{"compound": "orthorhombic HfTa2O6F2", "space_group": "#35", "method": "r²SCAN", "computed band gap [eV]": 3.6}
{"compound": "rhombohedral KMgScSe3", "space_group": "#160", "method": "HSE", "computed band gap [eV]": 2.6}